Simulation summary

At the r²SCAN level, Cd4SnSe5 [I4/mmm] (+0.75% uniaxial strain along [110]) shows a mean transverse strain of -0.199 %.